Formula; Space group; Case; Method; Formation energy [eV per atom]; expt.
BiBaO3; No. 87; -; r2SCAN+rVV10; -2.07; -
MoNbLaKO6; No. 4; -; DFT (r2SCAN); -2.79; -
RhMoSi; No. 62; -; DFT (r2SCAN); -0.58; -
Ce3B14; Cmmm; -; DFT (PBE); -0.47; -
InAgF4; No. 14; -; DFT (r2SCAN); -2.25; -
TbOs2SiB; I4mm; -; DFT (PBE); -0.50; -
CrTeBr; No. 59; -; r2SCAN+rVV10; -0.71; -
VOF2·H2O; No. 44; -; r2SCAN+rVV10; -2.13; -
RhPaP; No. 194; -; r2SCAN+rVV10; -1.25; -
β-Zr; No. 229; spin-restricted; DFT (r2SCAN); 0.13; -
Cr5Ag2Li2O10; No. 164; -; r2SCAN+U; -2.00; -
PuCsCl6; No. 59; -; DFT (r2SCAN); -1.93; -
SbSCl7; No. 2; -; r2SCAN+D4; -0.64; -
MnNaF4; No. 15; -; r2SCAN+U+rVV10; -2.88; -
ReMn3O6; No. 7; -; DFT (r2SCAN); -1.85; -
PdEuSi; No. 198; -; DFT (r2SCAN); -0.85; -
FeV2B4; No. 71; -; DFT (PBE); -0.51; -
AgAsF6; No. 148; -; r2SCAN+U; -2.10; -
Li2CdSn; F-43m; -; DFT (r2SCAN); -0.36; -
MnK4N3; No. 162; -; DFT (r2SCAN); -0.16; -
ordered K0.5Na0.5AlTe2; No. 82; -; hybrid DFT (HSE06); -0.85; -
Ni4DyB4; No. 137; -; DFT (PBE); -0.45; -
AuIF8; No. 2; -; r2SCAN+D4; -1.44; -
FeRbSe2; No. 122; -; r2SCAN+rVV10; -0.84; -
VHfF8; No. 15; -; r2SCAN+rVV10; -3.58; -
AlScLa2O6; No. 12; -; DFT (r2SCAN); -3.71; -
GaScCs2S4; No. 5; -; hybrid DFT (HSE06); -1.50; -
NiCa2; No. 164; -; DFT (r2SCAN); -0.07; -
ordered Cs1.5Rb0.5Te3; No. 6; -; DFT (r2SCAN); -0.90; -
K2NiC2N2; No. 139; -; DFT (r2SCAN); -0.29; -
CuNiBaP2; No. 119; -; DFT (r2SCAN); -0.74; -
MgSO4; No. 82; -; hybrid DFT (HSE06); -2.02; MgSO4 (orthorhombic): formation enthalpy = -1284.9 kJ/mol (298 K)